Computed values

Co (cobalt) (P6₃/mmc), decohesion at a (0001) layer of silver atoms substituting for cobalt, Γ_Ag = 4.78 nm⁻² (1 per 4 primitive 2D cells), cell charge q = 0, cleaved between atomic planes spaced by 1.98 Å; DFT (PBEsol) (remark: not checked against measurements); change in work of separation per Ag solute atom vs. the undoped crystal, without surface relaxation: -0.87 eV; σ_max of the rigid traction–separation curve: 32.2 GPa; relative shift of the maximum traction from the pure-crystal value: -11.3 %